We ran PBEsol on LiCaZnF6 (P312) (on the lattice of LiSrZnF6) and found that its lowest optical phonon at the zone centre (negative if imaginary) is 119.1 cm⁻¹.
We ran LDA on TePBr (P3m1, trigonal) and found that its bulk modulus is 37 GPa.
We ran PBEsol on Ba$_4$Zn$_3$Bi$_3$ (Cm, monoclinic) and found that its density of states within about 0.4 eV of the Fermi level is 0.580 states/eV per atom, its shear modulus (Hill average) is 11.49 GPa, its Young's modulus (Hill average) is 30.57 GPa, its highest zone-centre vibration of the computed cell is 195.9 cm⁻¹, its Poisson's ratio (Hill average) is 0.330 and its longitudinal speed of sound in a polycrystal is 2.592 km/s.
We ran LDA on RbBaSb (P6$_3$/mmc, hexagonal) (remark: without LO-TO splitting) and found that its top optical phonon is 145 cm⁻¹.
When In$_5$AlSb$_6$ (P-4m2, tetragonal) is calculated with LDA, the calculated band gap is 0.00 eV.
We ran PBEsol on L10 MnRh and found that its net moment is 2.01 μB per atom.
When CaLaRu$_2$Sn$_2$ (P4mm, tetragonal) is calculated with PBEsol+DMFT, the largest lasting moment of a d shell in the paramagnet is 0.080 μB, the largest instantaneous moment of a d shell is 1.453 μB and the mass enhancement of the quasiparticles is 1.080.
When Ag$_2$Ga$_2$TeSe$_3$ (C2, monoclinic) is calculated with HSE06, the energy of formation is -0.53 eV per atom.
We ran HSE12s on SrLaPd2Sb2 (P-3m1) (remark: without LO-TO splitting) and found that its top optical phonon is 192 cm⁻¹.
When Cd$_7$S$_5$Te$_2$ (R3m, rhombohedral) is calculated with r2SCAN (remark: doubtful: the gap is so narrow that the bands may be inverted), the mean electron mass is 0.11 electron masses.
We ran SevenNet-0+D3(BJ) (machine-learned potential) on La2TeSeCl2 (Pmm2) (remark: doubtful: the cell and its end members may not have kept one structure) and found that its energy of mixing from LaSeCl and LaTeCl in the Pmmn structure is 39.41 meV/atom.
We ran PBEsol on Mg$_3$ZnGe$_4$O$_{12}$ (C2, monoclinic) and found that its longitudinal speed of sound in a polycrystal is 6.645 km/s, its transverse speed of sound in a polycrystal is 3.664 km/s and its elastic Debye temperature is 547.1 K.
When Ti$_4$O$_2$PSe (P-6m2, hexagonal) is calculated with PBEsol, the bulk modulus is 176 GPa.
We ran PBEsol+SOC on In$_2$Al$_3$As$_3$Bi$_2$ (Imm2, orthorhombic) and found that its density of states within about 0.2 eV of the Fermi level is 0.025 states/eV per atom.
When HfCuCd (P4/nmm) is calculated with SevenNet-l3i5 (machine-learned potential), the energy of formation is 0.07 eV per atom.
We ran HSE06+D3 on CuNCO (Cmcm, orthorhombic) and found that its highest zone-centre vibration of the computed cell is 2282 cm⁻¹.
We ran HSE06 on Y6WO12 (R-3) and found that its calculated smallest direct gap is 4.635 eV.
When TiTaCo$_2$Si$_2$ (Amm2, orthorhombic) (-3.6% biaxial strain in the (010) plane, other dimensions held) is calculated with PET-OMat-S (machine-learned potential), the energy relative to the unstrained cell is 44.00 meV/atom and the mean in-plane stress, positive in tension is -15.90 GPa.
When YTlGeBr$_6$ (P312, trigonal) is calculated with SevenNet-l3i5 (machine-learned potential), the lowest optical phonon at the zone centre (negative if imaginary) is 21.93 cm⁻¹.
We ran r2SCAN on CuAlSSe (I2$_1$2$_1$2$_1$, orthorhombic) and found that its energy of formation is -0.86 eV per atom.
We ran r2SCAN on bcc Ta (-1.5% biaxial strain in the (111) plane) and found that its resistivity at 300 K is 14.2 μΩ cm. In the lab, unstrained Ta (bcc, Im-3m) shows a resistivity of 12.45 μΩ cm (298 K).
When InAl$_2$As$_3$ (Imm2, orthorhombic) (-2.4% biaxial strain in the (001) plane) is calculated with PBEsol (remark: without LO-TO splitting), the top optical phonon is 364 cm⁻¹.
We ran LAK on Ti$_2$RhPtGa$_2$ (P-6m2, hexagonal) (+2.4% biaxial strain in the (0001) plane, other dimensions held) and found that its density of states within about 0.2 eV of the Fermi level is 0.551 states/eV per atom.
When MgSc$_2$GeO$_6$ (P-3m1, trigonal) (+1.6% biaxial strain in the (0001) plane) is calculated with LDA (remark: doubtful: the gap is so narrow that the bands may be crossed or inverted), the calculated smallest direct gap is 0.093 eV.
When WMoS$_4$ (P-6m2, hexagonal) (+3% biaxial strain in the (0001) plane) is calculated with r²SCAN+D3(BJ), the energy relative to the unstrained cell is 28.24 meV/atom and the mean in-plane stress, positive in tension is 8.177 GPa.
When half-Heusler MgPtSb is calculated with MN12-SX, the calculated band gap is 0.00 eV.
When zinc blende CdTe (+4.5% shear strain between [001] and [110]) is calculated with r2SCAN, the calculated smallest direct gap is 1.042 eV. In the lab, unstrained CdTe (cubic, F-43m) shows a band gap of 1.44 eV (direct).
We ran LDA on NbSn$_3$S$_2$Se$_6$ (P3m1, trigonal) (remark: doubtful: it relaxed to a cell whose proportions differ from the given one's by over 8%) and found that its density of states within about 0.4 eV of the Fermi level is 0.446 states/eV per atom.
When CaBiSbF$_8$ (Cm, monoclinic) is calculated with rVV10, the energy of formation is -2.91 eV per atom.
When YZrP$_2$ (P4/mmm, tetragonal) is calculated with vdW-DF-cx, the energy of formation is -1.57 eV per atom.
When TaWSe$_3$S (Pm, monoclinic) (-1.5% biaxial strain in the (001) plane) is calculated with HSE06+D3(BJ), the volume is 18.5 Å³ per atom.
When Sc3InN4 (I4/mmm) (-1% uniaxial strain along [001]) is calculated with r2SCAN, the mean transverse strain is 0.263 %.